Calculated properties

[hybrid DFT (HSE06)] monoclinic Ca4H6BrCl (No. 12): shortest distance from Cl to its first shell of neighbours = 3.050 Å, longest distance from Cl to its first shell of neighbours = 3.346 Å
[r²SCAN+D3(BJ)] monoclinic AuCl3 (No. 14): shortest distance from Cl to its first shell of neighbours = 2.258 Å, longest distance from Cl to its first shell of neighbours = 2.356 Å
[HSE06+D3] monoclinic C3H9ClSi (No. 11): shortest distance from Cl to its first shell of neighbours = 2.100 Å, longest distance from Cl to its first shell of neighbours = 2.100 Å
[HSE06+D3] monoclinic C14H18Au2Cl4N2 (No. 12): shortest distance from Cl to its first shell of neighbours = 2.284 Å, longest distance from Cl to its first shell of neighbours = 2.687 Å
[r²SCAN+rVV10] monoclinic Pb2ZnO2Cl2 (No. 12): shortest distance from Cl to its first shell of neighbours = 2.684 Å, longest distance from Cl to its first shell of neighbours = 2.684 Å
[r²SCAN+rVV10] C5H12Cl2N2Pd (P212121) (remark: doubtful: two programs disagree under rVV10): shortest distance from Cl to its first shell of neighbours = 2.312 Å
[r²SCAN+D3(BJ)] C10H10Cl4N2Pt (C2/m): shortest distance from Cl to its first shell of neighbours = 2.307 Å, longest distance from Cl to its first shell of neighbours = 2.837 Å
[HSE06+D3] monoclinic C7H8Cl2O4 (No. 5): shortest distance from Cl to its first shell of neighbours = 1.755 Å, longest distance from Cl to its first shell of neighbours = 1.758 Å